DFT results

amorphous In-Ga mixed oxide with a molar In-to-Ga ratio of 1:2, In atom (bonded to 6 O; 3.87 Å from the defect) at an O vacancy (charge +2; the missing O was bonded to 3 In and 1 Ga; nearest metals Ga at 2.3 Å, In at 2.3 Å, In at 2.4 Å, In at 2.7 Å and Ga at 2.9 Å) by LAK on r2SCAN geometries (remark: such values missed their lab check, which had only other elements; a learned potential made the glass) => quadrupole coupling C_Q of ¹¹⁵In -210 MHz
(2×1)-reconstructed Si(100) surface with one H per dimer atom, of which 6.8 per nm² are then replaced with I, recoil ejection of I from the surface, kick along the outward normal to the I atom, which has 1 I-Si bond to the surface and is outermost, 1.18 nm² cell at 0 K by DFT-r2SCAN => length of its I-Si bond to the surface (before the kick) 2.46 Å, Bader charge of the kicked I (before the kick) -0.48 e
clean (0001) surface of ruthenium, band of the Ni-C stretch of C bonded to Ni and O (one mode per cell) at the reacting site after the step Ni(CO)4 → Ni(CO)3* + CO*, 1.0 nm² cell by rev-vdW-DF2 (remark: the product may have lower forms) => mean length of the stretching bonds 1.775 Å
bixbyite In<sub>2</sub>O<sub>3</sub>(111) fluorinated with 3.4 bridging F per nm², recoil ejection of O from the surface, kick 50° from the outward normal at a random open azimuth to the O atom, which has 3 O-In bonds to the surface and lies 0.63 Å below the highest atom, 1.78 nm² cell at 0 K by r2SCAN molecular dynamics (remark: not checked against measurements; it probably has to squeeze past another atom; from the kinematics of one elastic head-on hit from behind, so not a sputtering threshold) => minimum He ion energy to give the threshold recoil 11.4 eV, minimum Ne ion energy to give the threshold recoil 7.37 eV, minimum Ar ion energy to give the threshold recoil 8.90 eV, minimum Kr ion energy to give the threshold recoil 13.5 eV, minimum Xe ion energy to give the threshold recoil 18.8 eV, minimum electron energy to give the threshold recoil 50.5 keV
amorphous In-Ga mixed oxide with a molar In-to-Ga ratio of 3:1, In atom (bonded to 5 O; 3.64 Å from the defect) at an O vacancy holding two H (charge +2; as one H on metal and a hydroxyl; the missing O was bonded to 2 In and 2 Ga; nearest metals Ga at 1.8 Å, In at 2.4 Å, Ga at 2.4 Å, In at 2.4 Å and Ga at 3.4 Å) by HSE06 on r2SCAN geometries (remark: such values missed their lab check, which had only other elements; a learned potential made the glass) => quadrupole coupling C_Q of ¹¹⁵In 165 MHz
a-SiO<sub>2</sub> (4.1 OH/nm²), C atom (in C5H13O2Si; bonded to 3 H and O; one of 2 alike) of the adsorbed product of the step O-H* + Si(nPr)(OMe)3 → O-Si(nPr)(OMe)2* + MeOH, coverage 0.69 per nm² by HSE06 ΔSCF on r2SCAN+rVV10 geometries (remark: not checked against measurements; one small patch, and a learned potential made the glass; the surface is metastable, as it has a lower form; the product may have lower forms) => core-level C 1s binding-energy shift (relative to C bonded to 3 H and O in gaseous Si(nPr)(OMe)3, a mean over 3 such atoms) 0.37 eV
post-reaction complex of the gas-phase ligand exchange Co(acac)2 + SiH<sub>2</sub>Cl<sub>2</sub> → Co(acac)Cl + SiH<sub>2</sub>ClOC(CH<sub>3</sub>)(CHC(CH<sub>3</sub>)(O)), quartet; acac: acetylacetonate by ωB97X-D3(BJ) => entropy at 298 K and 1 bar relative to the separated reactants -168.4 J/(mol K), Co-Cl distance (additional bond between the two reactants) 2.36 Å, Co-Cl Mayer bond order (additional bond between the two reactants) 0.47, total Hirshfeld charge on the first reactant's atoms 0.26 e, net spin population on the first reactant's atoms 2.85
aluminium nitride (P6<sub>3</sub>mc), interstitial C at the ⟨a+c⟩ mixed TD, Burgers vector 1/3⟨11-23⟩, line along [0001], glide plane (1-100), lowest core structure found, one defect per 10.0 Å of line by DFT-r2SCAN (remark: not checked against measurements) => transition level above the bulk valence band (-1/-2, in the bulk) 3.68 eV
the gas-phase oxidative addition PtCl2(CO)2 + HBr → PtHBrCl2(CO)2 by ωB97X-D3(BJ) => activation entropy at 298 K and 1 bar (from separated reactants, singlet path) -137.3 J/(mol K), zero-point contribution to the activation enthalpy (from separated reactants, singlet path) -0.5 kJ/mol
BN (F-43m), Be on B's site next to Be on B's site, in its lowest form at each charge by DFT-HSE06 (remark: the spin is unsure; not checked against measurements) => transition level above valence band (0/-1) 0.17 eV, pressure coefficient of the transition level's height above the valence band (0/-1) 1 meV/GPa, pressure coefficient of the transition level's depth below the conduction band (0/-1) 3 meV/GPa
BF<sub>3</sub> adsorbate on the (010) face of fluorinated β-Ga<sub>2</sub>O<sub>3</sub>, 2.9 terminal F/nm² and 8.7 bridging F/nm², coverage 0.73 per nm², intact by rev-vdW-DF2//r2SCAN+rVV10 (remark: not checked against measurements; the surface is metastable, as it has a lower form) => adsorption energy (negative if bound) -0.86 eV
0.25 ML O(fcc)/Ir(111)-(2×2), surface Ir atom (bonded to 9 Ir, and to C of the adsorbate; 1.2 Å below the adsorbate-free surface's top heavy atom) beside intact adsorbed HCHO, coverage 0.98 per nm² by r2SCAN ΔSCF on r2SCAN+rVV10 geometries (remark: at best metastable, as a reacted form is lower) => core-level Ir 4f7/2 binding energy (from the Fermi level, calibrated to one measured line) 60.31 eV, core-level Ir 4f7/2 binding-energy shift (relative to the substrate's own line) -0.49 eV, initial-state part of the Ir 4f7/2 shift (relative to the substrate's own line) -0.67 eV, final-state (screening) part of the Ir 4f7/2 shift (relative to the substrate's own line) 0.18 eV